First-principles data

reaction RuO4(g) + 1/3 (CH3)3CNH2(g) → Ru(s) + 4/3 CO2(g) + 1/3 NH3(g) + 4/3 H2O(g) / CCSD(T) with measured sublimation enthalpies / reaction enthalpy at 298 K: -6.39 eV